With r2SCAN+rVV10, we obtain for a Si atom (in a molecule with no bond to the surface; bonded to 2 N and 2 C) of intact adsorbed SiMe2(NMe2)2 on H-covered Ru(0001) (θ = 1 ML, fcc sites) (areal coverage of 0.99 per square nanometer) (remark: at best metastable, as a reacted form is lower) a shortest Si-N bond distance of 1.75 Å, a distance from Si to its farthest bonded N neighbor of 1.76 Å, a shortest Si-C bond distance of 1.86 Å, a distance from Si to its farthest bonded C neighbor of 1.88 Å and a vertical position with respect to the top non-H surface atom prior to adsorption of 4.2 Å.